First-principles data

BaY2NiO5 (Immm), (100) face, 3.7 Å slab by HISS (remark: not the ground state; doubtful: it includes the strain energy of another functional's geometry) => surface energy 1.13 J/m2
TaNb2WC4 (R3m) by DFT-r2SCAN => lattice constant a 3.145 Å, lattice constant c 30.77 Å, density 11.31 g/cm³, mean distance to the nearest neighbour 2.208 Å, shortest distance between two atoms 2.193 Å
Sc3Pt2Ga3 (P-62m), (10-10) face, 12.2 Å slab by HSE12 => computed band gap 0.00 eV
Pt6Cu5Al (Cmmm), (010) face, 17.6 Å slab by EAM (force field) => surface energy 2.47 J/m2
HfMoO4 (Cmmm), V_Mo (q = 0), 24-atom supercell by r2SCAN+D3(BJ)-ATM => net spin moment of the cell 2 μB, largest spin moment on one atom 1.194 μB
Ga4Al4ON7 (Cm), dopants on mutually distant sites by DFT-HSE06 => computed widest gap near the Fermi level 3.049 eV, computed gap between filled and empty levels 0.000 eV
V2TiMoO8 (Cmm2), S_O (site 3 of 4), substituted fraction x = 1/16 by DFT-HSE06 (remark: doubtful: it includes the strain energy of another functional's geometry) => substitution energy 3.63 eV
In3Ga2Al3As8 (Cm), neutral In vacancy (site 2 of 3), 48-atom cell by DFT-HSE06 => computed widest gap near the Fermi level 0.936 eV, computed gap between filled and empty levels 0.000 eV
FeNb2S6, two-dimensional crystal by r2SCAN+rVV10 => work function 5.63 eV
ZrNb2N3 (P-6m2), V_N (q = 0) (site 1 of 3), 48-atom supercell by v2-sregTM => density of states within about 0.4 eV of the Fermi level 0.335 states/eV per atom
Sc5Rh6Ga (Immm), (001) face, 13.3 Å slab by DFT-PBEsol => work function 4.07 eV
W2Mo2STe7 (P3m1) by DFT-HSE06 => computed widest gap near the Fermi level 0.508 eV, computed gap between filled and empty levels 0.508 eV